First-principles data

[LDA] gold, (111) film, about 13 Å thick: DOS near E_F (about ±0.2 eV) = 0.270 states/eV per atom
[AM05] InCu7O4 in C2/m, neutral Cu vacancy (site 4 of 4), 24-atom cell, from the pure elements (remark: doubtful: it includes the strain energy of another functional's geometry): formation enthalpy = 0.34 eV